Computed values

## FrCs₃H₄O₄ (P1, triclinic)
HSE06 results
mean distance from Cs to its 11 nearest neighbours: 3.222 Å